Computed values

MN15-L run on PbC2N2S2 [P-1] finished: computed minimum direct band gap = 3.596 eV
MACE-MPA-0 (machine-learned potential) run on InAl2NAs2 [Cm] (remark: doubtful: it relaxed to a cell whose proportions differ from the given one's by over 8%) finished: average volume per atom = 19.4 Å^3/atom
OFR2 run on Sr2YS3 [P-3m1], on the lattice of Ca2YS3 finished: average DOS within approximately ±0.2 eV of the Fermi level = 0.218 states/eV per atom
DFT (r2SCAN) run on AlPd2 [I4/mmm] (remark: without LO-TO splitting) finished: highest-frequency Γ mode without LO–TO splitting = 313 cm-1